Simulation summary

Q: What does DFT-r2SCAN give for a fluorine–vacancy defect pair (F(O)–V(In)) in bixbyite indium(III) oxide (In site type: 6 × O at mean 2.19 Å, spin polarization 2 μB at q = +2 and 1 μB at q = +1) (remark: the same atoms are lower as another defect; one charge would lose its carrier to a band; the host also self-traps holes; from an extrapolated curve; such barriers missed their lab check, and real ones can be far lower)?
A: The non-radiative hole-capture barrier by Marcus theory, starting from charge state +1 is 0.15 eV.